Simulation summary

Within TM, Sc2TiO3 in P-3m1 (on the lattice of Sc2TiN3) is found to have a density of states within about 0.2 eV of the Fermi level of 0.482 states/eV per atom.
TaNbWRu3 in P4mm was studied in r²SCAN, where its lattice constant a equals 2.990 Å, its lattice constant c equals 10.47 Å, its density equals 13.49 g/cm³ and its mean distance to the nearest neighbour equals 2.681 Å.
B2 RuV (uniaxial [111] strain of +2.4%, laterally clamped) was studied in LDA, where its density of states within about 0.2 eV of the Fermi level equals 1.671 states/eV per atom, its mean Fermi velocity equals 2.989 10⁵ m/s, its energy relative to the unstrained cell equals 9.812 meV/atom and its uniaxial stress, positive in tension equals 9.607 GPa.
Within r²SCAN, CoPt3GeSi3 in Pm (-1.6% biaxial strain in the (010) plane) is found to have a volume of 14.3 Å³/atom.
Within BEEF-vdW, CoCaS₂O₈ in C2/m (uniaxial strain ε = +1% along [100]) is found to have a largest spin moment on one atom of 2.666 μB.
PbSb₂O₆ in Pmma was studied in M08-SO, where its calculated smallest direct gap equals 6.964 eV.
SnFeU in P-62m was studied in r²SCAN (remark: doubtful), where its calculated band gap equals 0.00 eV.
Within r²SCAN, β-TiAl₂O₅ in Cmcm (uniaxial strain ε = +2% along [001]) is found to have a longest distance from O to its first shell of neighbours of 2.176 Å and a mean transverse strain of -0.477 %.
TiSc₂Mg₂ in I4/mmm was studied in r²SCAN, where its lattice constant a equals 3.199 Å, its lattice constant c equals 21.57 Å, its density equals 2.805 g/cm³, its mean distance to the nearest neighbour equals 3.056 Å, its shortest distance from Ti to its first shell of neighbours equals 3.026 Å and its longest distance from Ti to its first shell of neighbours equals 3.199 Å.
Ni2In-type CaH₂ in P6₃/mmc (relaxed from Cmcm) was studied in SevenNet-l3i5 (machine-learned potential), where its energy relative to the P63/mmc structure equals 0.00 meV/atom.
VTa₃C₄ in Pm-3m (uniaxial strain ε = +0.8% along [001]) was studied in PBEsol+DMFT, where its largest lasting moment of a d shell in the paramagnet equals 0.316 μB, its largest instantaneous moment of a d shell equals 1.804 μB and its mass enhancement of the quasiparticles equals 1.193.
Within LDA, AlRhTa₄ in I422 is found to have a volume of 16.3 Å³/atom.